DFT results

monoclinic HfO2 in P21/c, Sr on Hf's site next to Ta on Hf's site, charge -2, spin 1/2, about C1 symmetry, nucleus: O with 1 Ta at 2.04 Å and 2 Hf at 2.06 to 2.12 Å, 2.04 Å from the atom with the most spin
functional: r²SCAN on HSE06 geometries
remark: in a test radical the isotropic part was over 25% off the all-electron value
isotropic ¹⁷O hyperfine constant A_iso: -0.52 MHz
A_dip(¹⁷O) (A∥ = A_iso + 2A_dip): -3.14 MHz

(0001) surface of α-Al₂O₃, hydroxylated with 15.3 bridging OH per nm², reaction O-H* + TiCp(NMe2)3 → O-Ti(C5H5)(NMe2)2* + HNMe2 (first ligand exchange), lateral cell size 1.37 nm²
functional: RPBE//r²SCAN+rVV10
remark: not checked against measurements
adsorption energy E_ads of the reactant (negative = exothermic): 0.69 eV
reaction energy from separated reactants to separated products at the most favorable site found: 1.19 eV
reaction energy from isolated reactants to adsorbed products (before desorption): 2.53 eV

Si(100)-(2×1), with one H on each dimer atom, band of the skeletal bend at Mo bonded to three N and Si (mixed with the skeletal bend at C bonded to three C and N; the higher in wavenumber of 2 such; 2 modes per cell) at the reacting site after the step Si-H* + Mo(NtBu)2(NMe2)2 → Si-Mo(NtBu)2(NMe2)* + HNMe2, 1.2 nm² cell
functional: rev-vdW-DF2
remark: not checked against measurements; the product may have lower forms
surface-normal component of the infrared intensity per cell: 0.3 km/mol

TS‡ of the gas-phase silylation SiH₂Cl₂ + Ta(N(CH₃)₂)5 → HN(CH₃)₂ + Ta(N(CH₃)₂)4(SiHCl₂), singlet channel, step 2 out of 2
functional: ωB97X-D3(BJ)
length of the Ta–N bond that is cleaved in the reaction: 2.51 Å
Mayer bond index of the Ta-N bond that the reaction cleaves: 0.32
length of the H–Si bond that is cleaved in the reaction: 2.58 Å
Mayer bond index of the H-Si bond that the reaction cleaves: 0.11
r_Ta–Si (bond formed during the reaction): 3.46 Å
Ta-Si Mayer bond order (bond formed by the reaction): 0.25

gaseous Rh(NH2)2Cl
functional: ωB97M-V//ωB97X-D3(BJ)
ground-state spin degeneracy 2S+1: 1

4H-silicon carbide in P6₃mc, #186, vacancy–Ga defect pair (V_C–Ga_Si), 4H host, defect charge +1, C site (C–Si 4 × 1.89 Å) and Si site (Si–C 4 × 1.89–1.90 Å)
functional: r2SCAN
remark: the vacancy's electrons may be shared out unevenly
3-atom average of the C net atomic charge (Bader) at 3.9 Å from the defect center: -2.75 e

ordered AlSb₀.₁₂₅As₀.₈₇₅ in F-43m, #216, W in an interstitial position, atomically ordered alloy
functional: r²SCAN with HSE06 band edges
remark: a lower state may be missing; a further charge may be stable
most positive thermodynamically stable charge state: 2 e
lowest charge state that is stable: 0.00 e

scission of the Si-O bond of Si(C₂H₅)(CH₃)₂-OSiH₃ by water in aqueous medium, with Si(C₂H₅)(CH₃)₂-OSiH₃ a cluster model of a silylated oxide or low-k film, direct mechanism in pure water, no adduct, 3 extra explicit H2O
functional: ωB97M-V/C-PCM//B3LYP-D4
remark: this method missed its lab check; the change with temperature is unreliable
log₁₀(k_TST/s⁻¹) per bond (pure H₂O, 80 °C): -11.7
log₁₀(k_TST/s⁻¹) per bond (pure H₂O, 160 °C): -8.4

zinc-blende GaP in F-43m, Mg on Ga's site next to Zn on Ga's site, charge -1, spin 1/2, about Cs symmetry, nucleus: Mg with 4 P at 2.45 to 2.52 Å, part of the defect, 2.52 Å from the atom with the most spin
functional: DD-PBE0 on HSE06 geometries
remark: probably depends on the cell's size
CQ(²⁵Mg): 4.25 MHz
net spin within the atom's Voronoi cell: 0.034 electrons

cluster of 2 Fe atoms on α-cristobalite SiO₂(101) with 4.9 surface F per nm², lowest-lying isomer found, unreacted with the support
functional: PBEsol
remark: the same calculation in r2SCAN+rVV10 missed its lab check; rests on an intact structure that is metastable against reacting with the surface; a cluster changed between flat and heaped in this method; the heaped form may be barely stable, or a saddle; the flat form isn't level
energy per atom to break the cluster up completely into isolated adatoms on the surface: 1.73 eV
energy cost of splitting off one atom as an isolated adatom: 3.47 eV
energy per atom above the bulk-metal reference: 3.83 eV
average binding energy per atom of the supported cluster, free-atom reference (positive = bound): 1.83 eV

β-phase Si₃N₄ (0001) surface with areal densities of 6.0 NH₂/nm² and 6.0 NH/nm², band of the less bonded N-H stretch of hydrogen-bonded NH2 bonded to Hf and Si (one mode per cell) at the reacting site after the step N-H* + HfCl4 → N-HfCl3* + HCl, A_cell = 1.5 nm²
functional: rev-vdW-DF2
remark: such values missed their lab check in r2SCAN+rVV10; the product may have lower forms
harmonic frequency ω: 3364 cm^-1

amorphous In2O3, In atom (neighbours O at 2.09, 2.13, 2.15, 2.28, 2.31 and 2.35 Å; nearest metal In at 3.16 Å; 2.55 Å from the defect) at interstitial H (charge +1; as a hydroxyl; nearest metals In at 2.6 Å, In at 2.6 Å, In at 2.6 Å, In at 2.7 Å and In at 2.8 Å)
functional: r2SCAN
remark: not checked against measurements; a learned potential made the glass; without the cell's charged background, about 0.2 eV higher per unit of positive charge; with the core hole its sign may differ
initial-state contribution to the In 1s binding energy shift from the average over In atoms in the defect-free film: 0.62 eV
initial-state In 1s core-level shift (CLS) from the same atom's binding energy in the pristine structure: 0.39 eV

the reaction TiCl4* + SiI3* → TiCl3* + SiClI3* on Si-terminated TiSi(210) (axes b < c < a)
functional: harmonic transition-state theory on RPBE//rev-vdW-DF2
remark: an adsorbate has partly split; close to its periodic image, so may depend on the cell's size; only an estimate, as no saddle converged
log10 of the forward reaction rate per site in s⁻¹ at unit coverages and 300 °C: -0.9

Br/Mo(211) with 8.3 Br atoms nm⁻² adsorbed on the originally clean surface, A = 0.97 nm² per surface cell
functional: rev-vdW-DF2//r²SCAN+rVV10
remark: r2SCAN+rVV10 missed its lab check on level shifts; r2SCAN+rVV10's magnetism here may be an artefact
φ: 4.81 eV
work function change relative to the unmodified surface: 0.46 eV

short-circuited WN(0001)/Al₀.₈₆Sc₀.₁₄N(0001)/WN(0001) capacitor with a wurtzite film and N-terminated electrodes, film 8 cation planes thick, ordered alloy with zigzag chains of the rarer cation, NiAs-type WN electrodes strained to fit it, ideal sharp interfaces, uniformly polarized single domain, first plane at the interface the polarization points away from
functional: r²SCAN+rVV10
remark: not checked against measurements; an electrode reconstructed
mean cation Bader charge q_Bader in cation plane 7: 2.32 e
mean cation Bader charge q_Bader in cation plane 8: 2.34 e

H₂O adsorbed on Rh(111) precovered with 1.3 hfac per nm², 1.57 nm² cell, hfac: hexafluoroacetylacetonate
functional: rev-vdW-DF2
remark: this method missed its lab check on clean surfaces
E_ads (negative if bound): -1.05 eV

HfSiO₄ (hafnium silicate) in I4₁/amd, #141, Mn substitutional on Hf, charge +1, spin 2, about Cs symmetry, nucleus: Mn with 6 O at 1.89 to 2.10 Å, part of the defect and with the most spin
functional: HSE06
remark: not checked against measurements; the ground state is unsure
⁵⁵Mn NQCC (eQV_zz/h): -28.7 MHz
ηQ: 0.75

amorphous indium-zinc oxide (1:5 In:Zn), Zn atom (bonded to 4 O; 2.92 Å from the defect) at interstitial H (charge -1; as H on metal; nearest metals In at 1.8 Å, Zn at 2.7 Å, In at 2.8 Å, Zn at 2.9 Å and Zn at 2.9 Å)
functional: r2SCAN
remark: such values missed their lab check; a learned potential made the glass; usually not the lowest form at this charge; includes a lasting rearrangement of the glass
nuclear quadrupole coupling constant C_Q of ⁶⁷Zn: 23.6 MHz
asymmetry parameter η of the electric field gradient tensor: 0.29

CdSe (cadmium selenide) in P6₃mc, #186, WZ, (0001)[1-100] shear loading, other σij = 0
functional: r2SCAN
remark: this method missed its lab check
ideal shear strength τ_max (first peak of true stress vs. strain): 2.28 GPa
normalized ideal shear strength τ_max/G: 0.177

amorphous In-Ga-Zn oxide (In:Ga:Zn = 1:2:1), O atom (bonded to 2 Ga and 1 Zn; 2.93 Å from the defect) at an O vacancy (charge +2; the missing O was bonded to 2 Ga and 1 Zn; nearest metals Zn at 2.1 Å, Ga at 2.3 Å, Ga at 2.9 Å, Ga at 3.0 Å and Zn at 3.7 Å)
functional: r2SCAN
remark: not checked against measurements; a learned potential made the glass; without the cell's charged background, about 0.2 eV higher per unit of positive charge; with the core hole its sign may differ
initial-state contribution to the O 1s binding energy shift from the average over O atoms in the defect-free film: -0.45 eV
initial-state O 1s core-level shift (CLS) from the same atom's binding energy in the pristine structure: -0.25 eV

amorphous multicomponent oxide with In, Ga and Zn cations in a mole ratio of 1:4:1, Ga atom (bonded to 4 O at 1.81 to 1.92 Å) (the higher in coupling of 2 such), quenched sample no. 7, free of defects
functional: LAK on r²SCAN geometries
remark: such values missed their lab check; a learned potential made the glass
NQCC C_Q for Ga-71: 15.6 MHz

lone cesium atom on a free-standing one-layer 1T-HfS₂ membrane with one missing S atom in the top face
functional: HSE06+rVV10 on r²SCAN+rVV10 geometries
remark: not checked against measurements; may not be converged
top-to-bottom penetration barrier (Eb) from the as-landed adsorbed state: 6.04 eV
crossing barrier from the lower face to the upper face, with the landed adatom as initial state: 5.83 eV

rutile TiO2 in P42/mnm, Os on Ti's site, charge +1, spin 3/2, about D2h symmetry, nucleus: Ti with 6 O at 1.93 to 2.00 Å, 3.59 Å from the atom with the most spin, mean of 4 alike
functional: PBEsol on HSE06 geometries
remark: hardly checked against measurements for such a metal
⁴⁷Ti isotropic hyperfine coupling constant: -1.08 MHz
A_dip(⁴⁷Ti) (A∥ = A_iso + 2A_dip): -0.24 MHz

rs-Al₀.₆₇Sc₀.₃₃N with 4.17 cation% Mg and 4.17 cation% Si, fully relaxed Al₂₈Sc₁₆Si₂Mg₂N₄₈ supercell, one special quasi-random structure
functional: r²SCAN+rVV10
remark: not checked against measurements
lattice parameter a: 4.217 Å

ScI₃* dissociation to ScI₂* and I* on the Al/Sc-terminated Al₃Sc(111) surface at a preadsorbed CH₃CH(CH₂)CH₃ coverage of 3.4 nm⁻², lateral cell area: 1.16 nm²
functional: harmonic transition-state theory on RPBE//rev-vdW-DF2
remark: the barrier may be too high, as the path starts above the reactants' lowest state; the saddle has no imaginary mode on a rigid slab; the layer rearranges into a higher form than its reference, and a lower one may exist; any barrier to entering the layer is left out; may be too fast, as any rise to the separated fragments isn't counted
log10 of the unblocked reaction probability per gas-surface encounter at 300 °C (no blocking by the layer): -23.5

Si₂N₂O/Si(001), O atom (bonded to 2 Si at 1.61 to 1.62 Å with an angle of 130°; 3.0 Å from the defect's centre; 1.8 Å into the amorphous Si2N2O from the interface) at a Si dangling bond (backed by three Si) with added F (charge 0; 0.3 Å into the Si from the interface) in a stack
functional: HSE06
remark: one small model of the interface
q_IAO(O) in the ground state: -0.91 e

polar orthorhombic (Pca21) HfO₂ with Gd on 6.25% of the cation sites and compensating vacancies on 1.56% of the O sites, (111) film, +2% biaxial strain, Hf₃₀Gd₂O₆₃ SQS cell, homogeneous polarization switching via the tetragonal phase
functional: r2SCAN
remark: the same calculation in r2SCAN+rVV10 missed its lab check; the tetragonal structure is no minimum here, so the path may pass by others; real films switch at far lower fields
intrinsic coercive field from max. dE/dP along the path, forward switching: 12.9 MV/cm
Ec,int from the path's maximum slope, backward direction: 9.0 MV/cm

β-ZrF4(100) with one added ZrF4 unit, ligand transfer F* + AlCl(CH3)2 → Cl* + AlF(CH3)2, which hands Cl to the added Zr atom (originally bonded to 6 F; already with 1 Cl in place of as many F), 1.54 nm² cell
functional: HSE06-D3(BJ)//r²SCAN+rVV10
remark: r2SCAN+rVV10 missed its lab check on barriers; a lower path may exist
activation energy Ea, referenced to the adsorbed state: 0.91 eV
TS energy relative to separated reactants: -0.66 eV
reverse activation barrier relative to the adsorbed products: 0.76 eV

amorphous La₂O₃ network, reaction La-O + NH3 → La-NH2 + H-O of one molecule with one La-O bond, at one 2.36 Å bond picked as typical, with the attacked La bonded to 6 O, and the leaving O to 4 La at angles of 100°, 120° and 133° to the bond, with the molecule beside it, before it reacts
functional: r²SCAN+rVV10
remark: a learned potential made the glass; other bonds change too
Bader charge on the attacked La atom: 2.06 e
atoms-in-molecules (AIM) net charge of the leaving oxygen: -1.38 e
partial charge (Bader) on the molecule's N: -1.40 e
Bader charge q(H) of the transferred atom: 0.43 e

product complex of the gas-phase ligand exchange TiH(N(CH3)2)2Cl + SiH4 → TiH2(N(CH3)2)2 + SiH3Cl, spin singlet
functional: PBE0-D3(BJ)//ωB97X-D3(BJ)
remark: not checked against measurements
enthalpy at 298 K with respect to the infinitely separated reactants: 69.0 kJ/mol

InSb (F-43m) at a substitutional Ge doping level of 2.3×10²⁰ cm⁻³ (Sb-site dopant fraction x = 1.56%), neutral dopants in a periodic supercell, lattice constants fixed at the undoped r2SCAN+rVV10 values, without SOC
functional: TASK on r²SCAN geometries
remark: not checked against measurements
no. of itinerant holes per dopant atom: 1

splitting of surface-bound SiH₂I₂ into adsorbed SiHI₂ and one hydrogen adatom on the silicon-terminated (10-12) face of TaSi₂ precovered with 6.5 iodine atoms per square nanometer, lateral cell area: 1.53 nm²
functional: rev-vdW-DF2
remark: not checked against measurements; the surface itself rearranges; an adsorbed state may be short-lived; it may split as it lands; the layer rearranges into a higher form than its reference, and a lower one may exist; the search may have missed a lower arrangement of the layer
reaction energy with each species adsorbed separately: 0.77 eV